r2SCAN+rVV10 predicts that RhPdBi4 (P4/mmm, tetragonal) has a C11 of 126 GPa, a C12 of 87.9 GPa, a C13 of 63.6 GPa, a C33 of 143 GPa, a C44 of 17.9 GPa and a C66 of 41.4 GPa.

r2SCAN gives La6CoZn2 (P-62m, hexagonal) an atomic volume of 28.3 Å3/atom.

r2SCAN gives Sc4HfCo5 (P4/mmm) a ratio of absorption cross-section to particle volume for a small sphere suspended in water at wavelengths of 400 to 700 nm of 11 μm²/μm³ and a ratio of absorption cross-section to particle volume for a small sphere suspended in water at wavelengths of 700 to 1350 nm of 7.6 μm²/μm³.

r2SCAN predicts that Sr2Pt3ZnSb4 (P-4m2, tetragonal) has an atomic volume of 23.6 Å3/atom.